Computed values

compound  space group  system  functional  remark  result
monoclinic AgCuCa3  P21/m  -  r²SCAN  -  ħω_p 3.5 eV; r.m.s. band velocity at the Fermi level 0.47 ×10⁶ m/s; DOS at EF summed over both spin channels 0.61 per eV per atom; EPC constant λ 0.23; transport e-ph coupling strength (λtr) 0.23; energy below which phonons contribute 50% of the transport coupling constant λtr 9.7 meV
tetragonal SnMgCu2Te4  P-42m  -  r2SCAN+rVV10  -  rms thermal displacement of Cu atoms parallel to c at 298 K 0.145 angstrom; 298 K rms displacement ⟨u_⊥c²⟩^(1/2) of copper atoms 0.137 angstrom; rms thermal displacement of Mg atoms parallel to c at 298 K 0.131 angstrom; 298 K rms displacement ⟨u_⊥c²⟩^(1/2) of magnesium atoms 0.133 angstrom; rms thermal displacement of Sn atoms parallel to c at 298 K 0.108 angstrom; 298 K rms displacement ⟨u_⊥c²⟩^(1/2) of tin atoms 0.115 angstrom
simple cubic Bi  -  -  r2SCAN+rVV10  -  net magnetic moment μ 0.00 μ_B/atom
cubic SnSc3C  Pm-3m  -  r²SCAN  -  mean linear CTE at room temperature 8.4 ppm/K; mean coefficient of linear thermal expansion from 300 to 1000 K 9.4 ppm/K; mean linear CTE at room temperature (full QHA) 8.7 ppm/K; electronic contribution to the CTE 0.1 ppm/K; Grüneisen parameter γ at room temperature 1.36; thermal pressure slope αV·KT at room temperature 2.7 MPa/K
orthorhombic AlLuO3  Imma  conduction electrons  HSE06 + spin-orbit coupling  -  maximum PF/τ at room temperature 3.4 ×10¹⁰ W/(m K² s); maximum PF/τ at 600 K 9.6 ×10¹⁰ W/(m K² s); maximum PF/τ at 900 K 17 ×10¹⁰ W/(m K² s)
triclinic Sn2B2O5  P1  -  r²SCAN  -  vibrational frequency with the highest IR intensity 955 1/cm; maximum IR mode intensity 963 km/mol; total intensity of the IR-active modes 9289 km/mol; highest polar LO phonon frequency 1379 1/cm
monoclinic CsTaP2O8  C2/m  -  r²SCAN  -  minimum phosphorus–oxygen bond distance d_min 1.48 angstrom; minimum tantalum–oxygen bond distance d_min 1.94 angstrom; minimum cesium–oxygen bond distance d_min 3.17 angstrom
monoclinic InSc2Rb2Te6  C2/m  XPS Te 3d signal, reference: NiTe2, in space group 164  r²SCAN  -  core-level binding energy referenced to the Fermi level 571.20 eV; binding energy shift ΔEB -1.42 eV; initial-state contribution to the binding energy shift -1.87 eV; final-state relaxation component of ΔBE 0.45 eV
α-CaB2H8  Fddd  conduction electrons  HSE06 + spin-orbit coupling  -  thermopower S with 1e+18 carriers/cm³ at 900 K -586 μV/K; thermopower S with 1e+19 carriers/cm³ at 900 K -389 μV/K; thermopower S with 1e+20 carriers/cm³ at 900 K -200 μV/K; thermopower S with 1e+21 carriers/cm³ at 900 K -66 μV/K
monoclinic Sn3Se4  C2/m  -  r2SCAN+rVV10  -  ΔHf -0.40 eV atom⁻¹
triclinic CdBaAs2O7  P-1  -  r²SCAN  -  Ba phonon band center 96 1/cm; Cd phonon band center 118 1/cm; As phonon band center 322 1/cm; O phonon band center 445 1/cm
monoclinic Zn2Sr3P4  C2/m  -  r2SCAN + spin-orbit coupling  The undoped crystal's own electrons and holes change the coefficient by 10 μV/K or more up to 10²⁰ per cm³ at 300 K, up to 10²⁰ at 600 K and up to 10²⁰ at 900 K, and the second set's often at heavier doping and lower temperature too. Those values, of which some even have their sign reversed, hang on the overlap, and on giving electrons and holes the same relaxation time. r2SCAN can close a real gap. HSE06 gives these bands a gap of 0.26 eV  ratio of electrical conductivity to relaxation time at room temperature without doping 6.6 ×10¹⁸ per Ω m s; ratio of electrical conductivity to relaxation time at 600 K without doping 9.9 ×10¹⁸ per Ω m s; ratio of electrical conductivity to relaxation time at 900 K without doping 13 ×10¹⁸ per Ω m s
triclinic Ba3Mo2O18P4  P-1  -  r2SCAN+U  without LO-TO splitting  top zone-centre optical mode 1153 1/cm
orthorhombic GaCa  Cmcm  -  r²SCAN  -  ħω_p 4.2 eV; r.m.s. band velocity at the Fermi level 0.62 ×10⁶ m/s; DOS at EF summed over both spin channels 0.45 per eV per atom; EPC constant λ 0.59; transport e-ph coupling strength (λtr) 0.81; energy below which phonons contribute 50% of the transport coupling constant λtr 7.9 meV
HgBeSe2  Pna21  -  r²SCAN  -  root-mean-square displacement of selenium atoms along a at 298 K 0.103 angstrom; rms vibrational amplitude of Se in the b direction at 298 K 0.099 angstrom; rms thermal displacement of Se atoms parallel to c at 298 K 0.098 angstrom
Ag2MnSnS4  I-4  -  r2SCAN and HSE06  -  ε(0) 8.5